Computed values

With r2SCAN meta-GGA, we obtain for the recoil ejection of SiF2(OH) from the surface of (101) face of α-cristobalite SiO2 carrying 4.9 F per nm² and then 3.7 added HF per nm² (kick along the outward normal to the group SiF2(OH) as a whole, which has 1 Si-O bond to the surface and whose Si lies 1.03 Å below the highest atom, 1.63 nm² cell at 0 K) a pre-recoil average Bader net charge of the oxygen atoms bonded to it of -1.61 e.